NaBrF₂ (P6₃/mmc), [0001] axis strained uniaxially by -0.5% / LDA / cell volume per atom: 16.8 Å³/atom
orthorhombic SnSe (Pnma), +1.6% uniaxial deformation along [100], cell otherwise fixed / PBEsol0 / calculated E_g: 1.61 eV [observed: unstrained SnSe (Pnma): band gap 0.9 eV (approximate)]
Hf₃ZrAu₄Al₄ (Imm2) / MACE-MPA-0 (machine-learned potential) / cell volume per atom: 18.3 Å³/atom
Si₅C₃Ge₂ (I4̄m2), (001) biaxial strain, ε = +0.8% / r²SCAN / cell volume per atom: 14.1 Å³/atom
YInN₂ (I4̄2d) / PBEsol / cell volume per atom: 16.7 Å³/atom
ScTe (P-6m2) / PBEsol / bulk elastic modulus: 71 GPa
KIn₂Cu₃P₂ (R3̄m) / r²SCAN+rVV10 / ΔE_f: -0.08 eV per atom
LaAuSe₂ (Pnnm), (010) biaxial strain, ε = -1.5% / optB88-vdW / calculated smallest valence-to-conduction band gap at the same k-point: 1.568 eV
MgS₂ (Pa3̄) / r²SCAN / calculated density: 2.593 g cm⁻³ / average distance from each atom to its closest neighbor: 2.253 Å / unit-cell edge length a: 6.096 Å / average distance from the S site to its first coordination shell: 2.085 Å
Nb₂TiSiC₄ (P3m1) / PET-OMAD-S (machine-learned potential) / ΔE_f: 0.02 eV per atom
Ag2SbAlSe4 (I-4) / BEEF-vdW (remark: without LO-TO splitting) / highest-frequency Γ mode without LO–TO splitting: 315 1/cm
BSiSbN4 (R3) / HSE06 / electron effective mass: 0.64 mₑ
GaBrI₂ (P1̄), at a pressure of 4 GPa / SevenNet-0+D3(BJ) (machine-learned potential) / frequency of the lowest Γ-point optical mode (negative values denote imaginary frequencies): 34.76 1/cm
Ba5Sb2OSe (P4/mmm) / AM05 (remark: without LO-TO splitting) / highest-frequency Γ mode without LO–TO splitting: 236 1/cm
Cd₃Se₂Te (I4̄m2) / revPBE0 / cell volume per atom: 31.6 Å³/atom
VW₃ (Immm) / PBEsol / cell volume per atom: 15.0 Å³/atom